Task: estimate the PBEsol on r2SCAN geometries result for tin on the nickel site in Ni₃Si in Pm3̄m (remark: not checked against measurements).
Answer: solution energy (against bulk Sn and bulk Ni) 1.89 eV

Task: estimate the PBEsol on r2SCAN geometries result for an interstitial palladium atom in IrO₂ in P4₂/mnm (remark: not checked against measurements).
Answer: solution energy (against bulk Pd) 5.37 eV

Q: What does DFT (r2SCAN) give for cadmium on the silicon site in Ti₅Si₃ in P6₃/mcm (Δμi ≤ 0 and vacancy E_f ≥ 0 as the only bounds on the rich limits, no limits from other compounds) (remark: not checked against measurements)?
A: The solution energy (Ti-rich, Cd from bulk Cd) is 0.83 eV and the solution energy (Si-rich, Cd from bulk Cd) is 3.00 eV.

Q: What does r2SCAN+rVV10 on r2SCAN geometries give for Au interstitial in a-Al₂O₃ (q = 0, average of the lowest-energy sites of the cells) (remark: not checked against measurements; a learned potential made the glass)?
A: The solution energy (against bulk Au) is 2.78 eV and the solution energy (against a free Au atom) is -1.04 eV.